Computed values

CrPd3Cu3, slab model of the (0001) surface, thickness t ≈ 11 Å (ordered-cell indices), Ti substitution at the outermost Cr sites by r2SCAN -> total magnetic moment per atom 0.33 μ_B/atom
TiHf2C2N (P3m1), P substituting for C (next to 3 Hf and 3 Ti), 1 in 8 by HSE06 -> DOS within ~0.4 eV of E_F 0.215 states/eV per atom
Ba2PoMnO6 (110) surface (Fm-3m, #225), thickness t = 11.6 Å by r2SCAN (remark: not the ground state) -> largest local spin magnetic moment μ_spin 2.645 μ_B
Ru2Si, slab model of the (010) surface, about 8 Å thick, with tungsten in place of the outermost ruthenium by HSE06 -> DOS within ~0.2 eV of E_F 0.521 states/eV per atom